Computed values

- the Σ3 (112)[1-10] symmetric tilt grain boundary in fcc Ir, pulled along its normal at 0 K with the lateral lattice held, 32-site bicrystal 2.7 Å across at its narrowest with boundaries 13 Å apart, 450 eV cutoff, strain counted from the clean bicrystal's length, tension positive: r²SCAN (remark: not fully relaxed) σn at ε = 15% 24.9 GPa, σn at ε = 18% 23.5 GPa, σn at ε = 21% 25.0 GPa
- gaseous Se(iPr)Cl, name: chloro(isopropyl)selenium: G0W0@ωB97X-D3(BJ)//ωB97X-D3(BJ) ionisation energy of occupied level 1, counted from the highest, degenerate levels grouped 8.7 eV, ionisation energy of occupied level 2, counted from the highest, degenerate levels grouped 10.8 eV, ionisation energy of occupied level 3, counted from the highest, degenerate levels grouped 12.3 eV, ionisation energy of occupied level 4, counted from the highest, degenerate levels grouped 12.6 eV, ionisation energy of occupied level 5, counted from the highest, degenerate levels grouped 12.9 eV, ionisation energy of occupied level 6, counted from the highest, degenerate levels grouped 13.6 eV